Simulation summary

We ran MACE-MPA-0 (machine-learned potential) on Nb8FeCoSi2 (space group P422) and found that its aggregate shear-wave velocity V_S is 3.336 km s⁻¹ and its Debye temperature from elastic wave velocities is 438.9 K.
When the (010) surface of FeCoB (space group Ima2) (film thickness 7.5 Å) is calculated with DFT (PBE) (remark: doubtful: it includes the strain energy of another functional's geometry), the surface formation energy is 3.36 J m-2.
We ran DFT (PBE) on the (001) surface of Na (space group Pm-3n) (4.1 Å film) and found that its geometric slab thickness excluding atomic radii is 3.248 Å.
When Sr2ZrSnO6 (space group Fm-3m) is calculated with DFT (PBEsol), the calculated band gap is 4.37 eV.
We ran rev-vdW-DF2 on substitutional chlorine on the sulfur site (Cl_{S}) (5-fold site) in LiScTaS4 (space group P2/m) (Cl doping level: 6.25%) and found that its near-Fermi-level density of states (DOS, window half-width ≈ 0.4 eV) is 0.248 states/eV per atom.
We ran DFT (PBE) on neutral aluminum on the indium site (Al_{In}) in ordered In0.5Al0.5Sb (space group R3m) (relative to the pure elements, supercell of 28 atoms) (remark: doubtful: it includes the strain energy of another functional's geometry) and found that its formation enthalpy is -0.35 eV.
When the (100) surface of YNi2P2 (space group I4/mmm) (film thickness 7.7 Å) is calculated with DFT (PBE), the near-Fermi-level density of states (DOS, window half-width ≈ 0.2 eV) is 0.514 states/eV per atom.
When a thin (001)-oriented layer of MgSiO3 (thickness ~7 Å, Se replacing the outermost O atoms) is calculated with DFT (PBE), the electron affinity χ is 3.87 eV.
When NbW3S4Se4 (space group Cm) is calculated with GFN1-xTB (tight binding), the near-Fermi-level density of states (DOS, window half-width ≈ 0.4 eV) is 0.339 states/eV per atom.
We ran HSE06 hybrid DFT on the (0001) surface of low quartz (SiO2) (film thickness 12.7 Å) and found that its calculated band gap is 5.43 eV. In the lab, bulk SiO2 (quartz, P3121) shows a band gap of 9.0 eV (approximate).
When Li4H4SeSO10 (space group P1) is calculated with DFT (PBEsol), the ΔH_mix relative to Li2H2SeO5 (P21) and Li2H2SO5 (P21) is 0.739 meV atom⁻¹.
When substitutional sulfur on the nitrogen site (S_{N}) (next to 3 Hf and 3 Zr) in HfZrTiN3 (space group P3m1) (S doping level: 16.7%) is calculated with DFT (PBEsol), the unit-cell edge length a is 3.171 Å, the lattice constant c is 8.068 Å, the mean distance between the dopant and its 6 nearest neighbours is 2.631 Å and the relative change in volume per atom is 7.951 %.
When ordered CdS0.5Te0.5 (space group P3m1) is calculated with DFT (PBE), the unit-cell edge length a is 4.434 Å, the lattice constant c is 7.276 Å, the crystallographic density D_x is 5.154 g/cm^3, the mean distance to the closest neighbouring atom is 2.647 Å and the Te–neighbour distance averaged over the 4 closest atoms is 2.818 Å.
We ran DFT-LDA on Se5S4 (space group P1) (remark: doubtful: it includes the strain energy of another functional's geometry) and found that its enthalpy of mixing ΔH_mix with respect to pure P3121 selenium and P3121 sulfur is 35.63 meV atom⁻¹.
We ran DFT (PBE) on ordered PbHf0.5Ti0.5O3 (space group I4/m) and found that its formation energy per atom is -2.45 eV/atom.
When a 2D sheet of BiSbTe3 (space group P2_1/m) (thickness of 2 layers) is calculated with HSE06@PBE, the IP is 4.87 eV.